Calculated properties

formula, symmetry, method, remark, bulk elastic modulus [GPa]
orthorhombic Mo3Ti, Immm, PET-MAD-S 1.6 (machine-learned potential), -, 176
MoNi2, P6/mmm, EAM (force field), -, 130
hexagonal Al9Ir2Ca, P6/mmm, MACE-MPA-0 (machine-learned potential), -, 91
orthorhombic In5Au3Sb, Imm2, PBEsol, -, 74
rhombohedral La2CSe, R-3m, PBEsol, -, 84
Nb5CrRuPd, Pmm2, PET-OMat-S (machine-learned potential), -, 195
monoclinic Cu2LiNaRb2As2, Pm, r²SCAN, -, 22
Sr2Al3, Cmcm, r²SCAN, -, 30
SnGeSSe, P21/m, LDA, -, 40
monoclinic Ga3Y2LaN6, C2, PET-OMAD-S (machine-learned potential), -, 139
ScHf2Zn9, C2/m, PBEsol, -, 111
tetragonal Cd2SrBaCs4As4, I-42m, PET-OMAD-S+D3(BJ) (machine-learned potential), -, 26
triclinic Hg4Cd2Se3S3, P1, MACE-MPA-0+D3(BJ) (machine-learned potential), -, 50
trigonal Co2IrTi3, P-3m1, PBEsol, -, 198
hexagonal Al3Ga2IrSc3, P-62m, PET-OMat-S (machine-learned potential), -, 99
orthorhombic Zr2TeSe, Pmc21, HSE06, -, 98
tetragonal AlFe2, I41/amd, MEAM (force field), doubtful: the cell is unstable against strain in DFT, 140
monoclinic SnY2Te4, C2/m, PBEsol, -, 32
tetragonal NiCuTi4, P4/mmm, PBEsol, -, 145
monoclinic Al5Ni2Co2Ru, Cm, MACE-MPA-0 (machine-learned potential), -, 181
trigonal Ni9Pt2Co, P-3m1, EAM (force field), -, 202
Sc2InGa2N5, C2/m, PET-OMat-S (machine-learned potential), -, 188
orthorhombic Rh2MgSi, Cmcm, PET-OMat-S (machine-learned potential), -, 135
rhombohedral Zn2HgS3, R3m, Stillinger-Weber (force field), -, 86